Calculated properties

With DFT (PBEsol), we obtain for intermetallic ZrNi$_2$Cu (space group No. 139) an incompressibility of 176 GPa.